Calculated properties

bare amorphous HfO2, ligand transfer O* + Hacnac → O-H* + acnac* (acnac = 4-iminopent-2-en-2-olate), which hands acnac to a top Hf atom (originally bonded to 5 O), 1.19 nm² cell by r2SCAN+rVV10 (remark: one patch of a glass that a learned potential made) → length of the newly formed O-Hf bond in the product 1.98 angstrom, length of the newly formed H-O bond in the product 1.05 angstrom
N2H4(ads) → NH2NH(ads) + H(ads) on MeCp-covered Ir(111) (1.9 MeCp/nm²), 1.61 nm² cell by rev-vdW-DF2 (remark: this method missed its lab check on clean surfaces' barriers) → activation energy from the adsorbed reactant 0.73 eV, reverse activation energy relative to the separately adsorbed products 0.95 eV
gas-phase reaction AlHBr2 → AlBr2 + H by RPBE//PBE0-D3(BJ) (remark: not checked against measurements) → heat of reaction, ΔH, at 298 K 311.2 kJ mol⁻¹
reaction SiCl* + H* → HCl* + Si* on Si-terminated tetragonal MoSi2(112) precovered with 7.3 Si per nm², 1.24 nm² cell by optB88-vdW//rev-vdW-DF2 (remark: the same calculation in rev-vdW-DF2 missed its lab check on clean surfaces' barriers; the barrier may be too high, as the path starts above the reactants' lowest state; the surface itself rearranges; the layer rearranges into a lower form than its reference; the search may have missed a lower arrangement of the layer) → transition-state destabilization relative to the clean surface, both energies referenced to the gas (positive = less stable) 0.55 eV
T-phase (P4mm) BaTiO3 (001) layer between two grounded Pt (001) contacts, 25 cation planes thick, ending in TiO2, fcc Pt strained to fit the film, abrupt single-domain model by LDA on r2SCAN+rVV10 geometries (remark: the same calculation in HSE06 missed its lab check; carriers spilled into the film in r2SCAN+rVV10, so barriers and fields reflect a pinned band edge, not the interface) → electron barrier height for polarization directed away from the interface 0.24 eV, electron Schottky barrier height with polarization pointing toward the interface -0.24 eV, φ_Bp at the interface where P points from the electrode into the film 1.53 eV, Schottky barrier for holes Φ_Bp (P toward the contact) 2.01 eV
monoclinic O2Zr (P2_1/c), V_O center, charge +1, spin 1/2, on the O site with 3 Zr at a mean 2.09 Å, about C1 symmetry, nucleus: O with 3 Zr at 2.06 to 2.12 Å, 3.63 Å from the atom with the most spin by DD-PBE0 on HSE06 geometries → Fermi contact hyperfine coupling a_iso of ¹⁷O -7.92 MHz, anisotropic part b of the ¹⁷O hyperfine interaction (A∥ = a_iso + 2b) -2.74 MHz, ¹⁷O nuclear quadrupole coupling e²Qq/h 0.74 MHz, site spin magnetisation (Voronoi-cell integration) 0.041 electrons
Rh (Fm-3m), freestanding 0.66 nm thick membrane with (111) surface orientation, made, 3 atomic layers, with 8 N atoms/nm² adsorbed in an ordered layer on the top face by r²SCAN (remark: magnetic here, unlike the bulk, perhaps spuriously; the adsorbed layer is unstable against desorbing as molecules) → separation of atomic planes 1 and 2 from the top after relaxation 2.258 angstrom, separation of atomic planes 2 and 3 from the top after relaxation 2.146 angstrom
initially bare β-Si3N4(10-10), after replacing 2 N by 3 O at 4.5 places per nm², 1.32 nm² cell by HSE06//r2SCAN+rVV10 (remark: a rebuilt layer, which a real surface needn't reach; the slab may be too thin) → vacuum level shift relative to the unmodified surface, referenced to the electrostatic potential deep in the slab -0.84 eV
SiO2 glass with six Si atoms per OH group (represented by Si36O75H6), one Kr atom, at one cell's lowest site, centred 3.48 Å from the nearest atom of the undisturbed glass, closest contact Kr to O 3.50 Å by PBE0-D3(BJ) on r2SCAN+rVV10 geometries (remark: not checked against measurements; the glass is a bond-switching model) → ΔE_sol (free gas → dissolved state, negative if exothermic) -0.36 eV
the gas-phase dissociative ionization e⁻ + CF3CH2OH → CF2CH2OH⁺ + F + 2 e⁻, parent molecule: 2,2,2-trifluoroethanol by PBE0-D3(BJ)//ωB97X-D3(BJ) → thermochemical reaction threshold ΔE(0 K) 13.13 eV
thermal ALD of Mo on Mo(110) from MoF6, then AlH3(N(CH3)3), doses: 10 Pa for 2 s then 100 Pa for 10 s, with 5 s purges by a mean-field microkinetic model on r2SCAN+rVV10//rev-vdW-DF2 (worse than guessing on published processes) (remark: this model missed its lab check; some by-products' volatility is assumed; saturation is unsure, as dense layers rebuild the surface; no growth of Mo, with solid AlF3 favoured; that may be false, as this functional puts deposition too far uphill; the co-reactant alone keeps depositing its own metal; not yet steady) → net Mo GPC at 400 °C 0.00 atoms/nm²
Al/Rh-terminated RhAl(110) surface with adsorbed Al(N(CH3)2)2Cl by r2SCAN+rVV10//rev-vdW-DF2 (remark: the same calculation in rev-vdW-DF2 missed its lab check on binding energies) → Gibbs free energy change on adsorption (harmonic) at 200 °C and 10 Pa -1.38 eV, Gibbs free energy change on adsorption (harmonic) at 300 °C and 10 Pa -1.06 eV, Gibbs free energy change on adsorption (harmonic) at 400 °C and 10 Pa -0.75 eV
diamond cubic Si (Fd-3m), Sn on Si's site next to a vacancy of Si, charge +1, spin 1/2, about C2h symmetry, nucleus: Si with 3 Si at 2.34 to 2.39 Å and 1 Sn at 2.89 Å, 3.86 Å from the atom with the most spin, mean of 4 alike by DD-PBE0 on HSE06 geometries (remark: sensitive to the k-mesh; rough, as it's sensitive to the k-mesh; the isotropic part lacks core polarization) → ²⁹Si a_iso -28.5 MHz, axial spin-dipolar term b of the ²⁹Si A-tensor (A∥ = a_iso + 2b) -5.84 MHz
the gas-phase reaction RuO → Ru + O by PBE0-D3(BJ) (remark: spin-orbit coupling is treated only roughly) → R(Ru-O_LG) in the reactant, LG = leaving group 1.693 angstrom, overall Wiberg-Mayer bond order between the leaving ligand and the rest of the complex 1.92, inverse compliance constant of the breaking bond 689 N/m, q_Bader(leaving ligand) in the reactant -0.71 e, electronic dissociation energy with fragments kept at their geometries in the reactant 458 kJ mol⁻¹
reaction Sc(acac)2* → Sc(CH3C(O)CHC(CH2)O)(acac)* + H* on Al/Sc-terminated Al3Sc(111), acac: acetylacetonate by rev-vdW-DF2 → d(C–H) at the transition state for the bond being cleaved 1.52 angstrom, magnitude of the TS imaginary frequency with the slab atoms held fixed 917 1/cm, net adsorbate charge at the transition state from Bader analysis -2.00 e, ΔZPE‡ (forward) -0.13 eV
a-SiO2 (4.1 OH/nm²), reaction O-H* + HfCp(NMe2)3 → O-Hf(C5H5)(NMe2)2* + HNMe2 (HfCp(NMe2)3 = (cyclopentadienyl)tris(dimethylamido)hafnium) at a full inhibitor layer of (dimethylamino)trimethylsilane (bound by SiMe3(NMe2) + H* → SiC3H9* + C2H7N; 2.8 per nm²), less one molecule per cell,, 1.45 nm² cell, gas at 10 Pa by transition-state theory on optB88-vdW//r2SCAN+rVV10 (remark: not checked against measurements; one patch of a glass that a learned potential made; the slab has a lower form; with estimated vibrations) → Arrhenius activation energy at 250 °C, relative to the adsorbed state 0.16 eV, base-10 logarithm of the unimolecular rate constant from the adsorbed state in s⁻¹ at 250 °C 9.9, common logarithm of the rate coefficient for the reverse process (per second) at 250 °C 11.2, log10 of the reaction probability per impingement at T = 250 °C -0.6
Si0.5Ge0.5(100)-(2×1), with one H on each dimer atom, etch step (*Si)GeH3 + H(g) → *Si• + GeH4(g) (H• breaking the last Ge-Si back bond, from the Ge side; once the site has reacted with 2 H2), at a site where one Ge atom starts bonded to H at 1.53, H at 1.53, H at 1.54, Si at 2.39 Å, 1.22 nm² cell by HSE06-D3(BJ)//r2SCAN+rVV10 with a CCSD(T) cluster correction (remark: not checked against measurements; one random arrangement of the alloy) → ΔE_rxn (separated reactants → adsorbed products, before desorption) -1.41 eV
adlayer of cymene on Ru(10-11), 1.59 nm² cell, cymene: p-cymene by optB88-vdW//rev-vdW-DF2 (remark: not checked against measurements) → E_ads per adsorbate at 0.6 nm⁻² (average, negative = bound) -2.82 eV, E_ads per adsorbate at 1.3 nm⁻² (average, negative = bound) -2.59 eV, E_ads per adsorbate at 1.9 nm⁻² (average, negative = bound) -2.50 eV
isolated neutral Ne–Au atom pair, lowest electronic state found, positive if the Au end is positive by scalar-relativistic r2SCAN → dipole moment at R = 0.25 Å 0.65 D, dipole moment at R = 0.3 Å -1.25 D, dipole moment at R = 0.35 Å -1.47 D, dipole moment at R = 0.4 Å 2.99 D, dipole moment at R = 0.45 Å 2.93 D, dipole moment at R = 0.5 Å 3.21 D
Cu(111) (clean surface), reaction RuO4 → RuO3* + O* at a full inhibitor layer of methanethiol (bound by MeSH → CH3S* + ½ H2; 6.1 per nm²), 1.48 nm² cell, gas at 10 Pa by transition-state theory on r2SCAN+rVV10 (remark: not checked against measurements; the adsorbed precursor is ionized, so this holds only at about one per cell; with estimated vibrations) → lg(r_net / s⁻¹) per site, competing pathways excluded, T = 150 °C 4.3, lg(r_net / s⁻¹) per site, competing pathways excluded, T = 250 °C 4.3, lg(r_net / s⁻¹) per site, competing pathways excluded, T = 350 °C 4.1
free-standing (010) slab of antipolar orthorhombic (Pbca) Hf0.5Zr0.5O2 with 2 cation layers, indexed on a 10.0 × 5.2 × 5.1 Å cell, Hf and Zr in alternate planes, bare by r2SCAN+rVV10 (remark: not checked against measurements; the film left that phase as it relaxed, and what it became depends on the search) → average bond distance in metal layer 1 counting from the face with the higher vacuum energy 2.053 angstrom, average bond distance in metal layer 2 counting from the face with the higher vacuum energy 2.056 angstrom
Ge (Fd-3m), in shear on (111) along [-1-12], other stresses relaxed by r²SCAN (remark: not checked against measurements; approximate; only a few wavevectors were tested) → true stress at the onset of the first instability (elastic) 9.54 GPa, engineering shear strain γ at first instability 23.4 %
gaseous Hf(NH2)3⁻, anion of: triamidohafnium by ωB97M-V//ωB97X-D3(BJ) → multiplicity of the most stable spin state 1
splitting of chemisorbed CH2C(CH2)NH into adsorbed CH2C(CH2)N and a hydrogen adatom on Al-terminated θ-CuAl2(001) by RPBE//rev-vdW-DF2 (remark: the surface itself rearranges) → activation energy from the adsorbed reactant 1.55 eV